* amorphous InGaZnO4 generated with a cooling rate of 270 K/ps, O atom (bonded to 3 In; 2.89 Å from the defect) at interstitial H (charge +1; as a hydroxyl; nearest metals Ga at 2.4 Å, Ga at 2.6 Å, In at 2.7 Å, In at 2.8 Å and Ga at 2.9 Å): r²SCAN (remark: such values missed their lab check; a learned potential made the glass) electric quadrupole coupling constant C_Q of the O-17 nucleus 4.36 MHz, asymmetry parameter of the nuclear quadrupole interaction 0.58
* elemental tantalum (Im-3m, cubic), random distribution of interstitial carbon, 12.0 defects per 100 lattice sites: PBEsol density 16.4 g/cm^3, volume dilatation referred to a perfect lattice of as many sites (uncertain by no less than 0.5 percentage points) 5.6 %